DFT-LDA gives a parallel bilayer of MgCl2 on SnS2 in AbC AbC stacking (sites lettered from the bottom, anions in capitals, strained to a common lattice) (remark: not checked against measurements) an interlayer spacing between the facing atomic planes of 2.969 Å, an electrostatic potential step (vacuum above minus below) of 140.5 mV, an interlayer shear mode of rigid layers of 19.4 cm-1 and an interlayer breathing mode of rigid layers of 37.7 cm-1.

r2SCAN+rVV10 predicts that bilayer MgCl2 with parallel AbC AbC stacking (sites lettered from the bottom, anions in capitals) has an interlayer spacing between the facing atomic planes of 3.123 Å, an interlayer shear mode of rigid layers of 19.8 cm-1 and an interlayer breathing mode of rigid layers of 41.7 cm-1.